Computed values

gallium antimonide, Pb substitutional on Ga | HSE06 | distance from the Pb atom to its nearest neighbour, Sb (charge +1) 2.83 Å | displacement of the Pb atom from the lattice site (charge +1) 0.11 Å